Q: What does r²SCAN give for O3PtSr (Cmcm)?
A: The formation energy from the elements is -1.72 eV per atom.

Task: estimate the r²SCAN+D3(BJ)-ATM result for CdZn3Se2Te2 (P3m1).
Answer: formation energy from the elements -0.61 eV per atom

Q: What does r²SCAN-L give for Ca3Au9Sn2 (C2/m) (remark: doubtful: it includes the strain energy of another functional's geometry)?
A: The formation energy from the elements is -0.48 eV per atom.

Q: What does rev-vdW-DF2 give for AsSSi (P-1)?
A: The formation energy from the elements is -0.34 eV per atom.

Q: What does r²SCAN give for NbRhNi (Amm2)?
A: The formation energy from the elements is -0.37 eV per atom.

Task: estimate the r²SCAN result for NiPb2SnSr (I4mm).
Answer: formation energy from the elements -0.35 eV per atom

Q: What does PET-OMAD-S (machine-learned potential) give for Cu4STe5Zr2 (Cm)?
A: The formation energy from the elements is -0.57 eV per atom.

Task: estimate the HSE result for CoPd (P-3m1) (remark: doubtful: it includes the strain energy of another functional's geometry).
Answer: formation energy from the elements -0.11 eV per atom

Task: estimate the rev-vdW-DF2 result for PtScTi (P-62m) (remark: doubtful: it includes the strain energy of another functional's geometry).
Answer: formation energy from the elements -0.88 eV per atom

Task: estimate the MACE-MPA-0 (machine-learned potential) result for Bi5Sn2Sr4 (P2/m).
Answer: formation energy from the elements -0.60 eV per atom

Task: estimate the GGA-PBEsol result for V12Cr2FeRu (I4/mmm).
Answer: formation energy from the elements -0.15 eV per atom

Task: estimate the PET-MAD-S 1.6 (machine-learned potential) result for Sn2Se3Te (Pm) (remark: doubtful: it includes the strain energy of another functional's geometry).
Answer: formation energy from the elements -0.32 eV per atom

Task: estimate the BLYP result for Mo3Ti5 (Pmm2) (remark: doubtful: it includes the strain energy of another functional's geometry).
Answer: formation energy from the elements -0.06 eV per atom

Task: estimate the SevenNet-l3i5 (machine-learned potential) result for Cs4HgP2 (R-3m).
Answer: formation energy from the elements -0.36 eV per atom

Q: What does TM give for Al5GaIn2S4Se3Te (Cm) (remark: doubtful: it includes the strain energy of another functional's geometry)?
A: The formation energy from the elements is -0.61 eV per atom.

Q: What does MACE-MPA-0+D3(BJ) (machine-learned potential) give for BiCuS3Sr (P21/m)?
A: The formation energy from the elements is -1.03 eV per atom.

Q: What does HSE give for AsIn3S2 (Immm) (remark: doubtful: it includes the strain energy of another functional's geometry)?
A: The formation energy from the elements is -0.39 eV per atom.

Q: What does rMS-RPBEl give for CTiV2 (Cmcm) (remark: doubtful: it includes the strain energy of another functional's geometry)?
A: The formation energy from the elements is -0.41 eV per atom.

Task: estimate the r²SCAN+SOC result for AuIrNb6 (Pm-3).
Answer: formation energy from the elements -0.33 eV per atom

Task: estimate the rev-vdW-DF2 result for Cl6KRb2Rh (P-3m1).
Answer: formation energy from the elements -1.65 eV per atom

Task: estimate the WC result for GaSc3 (Pm-3m) (remark: doubtful: it includes the strain energy of another functional's geometry).
Answer: formation energy from the elements -0.34 eV per atom

Task: estimate the r²SCAN result for CdHgMgO3 (Cc).
Answer: formation energy from the elements -1.45 eV per atom

Q: What does r²SCAN+rVV10 give for GeTiY (I4/mmm) (remark: doubtful: it includes the strain energy of another functional's geometry)?
A: The formation energy from the elements is -0.85 eV per atom.

Q: What does revTPSS give for K2Ag2ZrTe4 (C222)?
A: The formation energy from the elements is -0.74 eV per atom.

Q: What does HSE give for Al3Hf2W (R-3m)?
A: The formation energy from the elements is -0.40 eV per atom.

Task: estimate the LDA result for AlMo2O8Tl (P-3m1) (remark: doubtful: it includes the strain energy of another functional's geometry).
Answer: formation energy from the elements -2.36 eV per atom

Task: estimate the SevenNet-l3i5 (machine-learned potential) result for HLaS2 (P21/m).
Answer: formation energy from the elements -1.42 eV per atom

Q: What does MS1 give for AlCo2Mo (P4/mmm) (remark: doubtful: it includes the strain energy of another functional's geometry)?
A: The formation energy from the elements is -0.31 eV per atom.

Task: estimate the BLYP result for CoGeV (Pnma) (remark: doubtful: it includes the strain energy of another functional's geometry).
Answer: formation energy from the elements -0.12 eV per atom

Q: What does r²SCAN give for Se4Sn3 (R-3m) (remark: doubtful: it includes the strain energy of another functional's geometry)?
A: The formation energy from the elements is -0.39 eV per atom.

Q: What does r²SCAN give for B12PSb (R3m) (remark: doubtful: it includes the strain energy of another functional's geometry)?
A: The formation energy from the elements is -0.14 eV per atom.

Q: What does GGA-PBEsol give for Tl2HgBr4 (C2/m)?
A: The formation energy from the elements is -0.77 eV per atom.